* bimolecular surface reaction of RuCl2(CO)3 and BH2 adsorbates to RuCl(CO)3 and BH2Cl adsorbates on the (0001) face of ruthenium: r2SCAN+rVV10//rev-vdW-DF2 (remark: this method puts whole depositions too far uphill) reaction energy (each species adsorbed separately) -0.50 eV
* reaction iPr-dad* → 2 CH3CH(CH3)NCH* on Si-terminated CoSi2(111), iPr-dad: 1,4-diisopropyl-1,4-diazabutadiene: optB88-vdW//rev-vdW-DF2 (remark: not checked against measurements) reaction energy (each species adsorbed separately) -0.06 eV
* α-cristobalite SiO2(101), θ(F) = 4.9 nm⁻², etch step (*O)SiF3 + *Si-F → *O-*Si + SiF4(g) (SiF4 leaving, with a neighbour's F; once the site has reacted with 2 HF), A = 1.63 nm² per surface cell: r2SCAN+rVV10 (remark: not checked against measurements) reaction energy (to the adsorbed products, before desorption) 2.67 eV
* reaction CH2CHCH2* → CH2CH* + CH2* on Si-terminated PtSi(011) (axes b < a < c): rev-vdW-DF2 (remark: not checked against measurements) reaction energy (each species adsorbed separately) 0.85 eV